Computed values

Crystal & Functional & Remark & Reaction threshold energy from thermochemistry at 0 K [eV] \\
\hline
gas-phase dissociative attachment (e + BCl(AsH3) → AsH3 + BCl⁻) & B2GP-PLYP-D3(BJ)//ωB97X-D3(BJ) & not checked against measurements; the neutral has a lower form & 0.11 \\